DFT results

the VPd$_{3}$–CdSe(0001) interface was studied in r²SCAN with HSE06 band edges (remark: this method failed its lab check), where its n-SBH equals -0.19 eV and its p-SBH equals 1.60 eV.